Computed values

Q: What does r2SCAN+rVV10 give for Rb2AuSb (#63)?
A: The m_e* is 0.42 m₀.